Simulation summary

1. Cs2NaAcCl6 (Fm-3m): r2SCAN0 magnetization M 0.00 μB/atom
2. lithium manganese germanide LiMn2Ge (F-43m): PBE magnetization M 0.25 μB/atom
3. FeTaO4 (P2/c): PBE magnetization M 0.00 μB/atom
4. CoNi2Sn4 intermetallic (C2/m): r2SCAN magnetization M 0.00 μB/atom